First-principles data

HISS+SOC predicts that Cu4SSeTe2 (P3m1) ((10-10) in-plane biaxial strain of +2%) has a calculated bandgap of 0.0 eV.
HSE gives Ba2SrSeO6 (Fm-3m) a volume of 15 Å3/atom.
HISS predicts that Ga3AuBa (I4mm) has a volume of 23 Å3/atom.
GGA-PBEsol gives PdV2 (Fmmm) a ν_H of 0.371, a polycrystalline longitudinal sound velocity of 5.846 km/s, a polycrystalline transverse sound velocity of 2.645 km/s and a θ_D from the mean sound velocity of 373.1 K.
BEEF-vdW predicts that Rb3AsSe4 (I-43m) (remark: without LO-TO splitting) has a highest Γ-point phonon frequency of 255 cm^-1.
HSE predicts that hexagonal Pd2Ge (P-62m) has a volume of 15 Å3/atom.
PBEsol+DMFT gives ZrTi2S5Se (Cm) (on the lattice of ZrSn2S5Se) a calculated bandgap of 0.6 eV.
LAK gives Pd2Be (I4/mmm) an electronic density of states near the Fermi level (within about 0.2 eV) of 0.309 states/eV per atom and an average Fermi velocity of 8.458 10⁵ m/s.
LDA predicts that HgCaBr2 (R-3m) (remark: doubtful) has a hole conductivity effective mass (directional harmonic mean) of 1.878 m_e.
r²SCAN gives Heusler GaCo2Hf (-2% strain applied along the [111] axis) (remark: without LO-TO splitting) a highest Γ-point phonon frequency of 237 cm^-1.
GGA-PBEsol predicts that Sc3Ru2Ga (P4/mmm) has a ρλ figure of merit for basal-plane transport of 9.181 10⁻¹⁶ Ω m², a ρλ along the c-axis of 14.69 10⁻¹⁶ Ω m², a ν_H of 0.290, a polycrystalline longitudinal sound velocity of 5.525 km/s, a polycrystalline transverse sound velocity of 3.005 km/s and a θ_D from the mean sound velocity of 390.4 K.
GGA-PBEsol predicts that Zn2PtNiSr4N2 (I4/mmm) has a polycrystalline longitudinal sound velocity of 4.258 km/s, a polycrystalline transverse sound velocity of 2.329 km/s and a θ_D from the mean sound velocity of 279.6 K.
r²SCAN predicts that AgMgLa (I4/mmm) has a ρ(300 K) of 76 μΩ-cm.
GGA-PBEsol gives WCaO4 (P2/c) an average distance from the Ca site to its 6 nearest neighbors of 2.343 Å.
HSE gives Al3CuAg2 (P3m1) a volume of 16 Å3/atom.
HSE gives ZnCd2PbSe4 (Pm) ((001) in-plane biaxial strain of -1.2%) a lattice parameter a of 7.351 Å, a b lattice parameter of 4.213 Å, a c lattice constant of 7.430 Å, a crystal density of 5.915 g/cc, a mean distance to the closest neighbouring atom of 2.588 Å and a minimum first-shell coordination distance d_min of Zn of 2.454 Å.